Simulation summary

PdRuSi₄ (No. 166), (112̄0) slab, film 6.1 angstroms in thickness by r²SCAN (remark: doubtful: it includes the strain energy of another functional's geometry) → surface energy 1.29 J/m2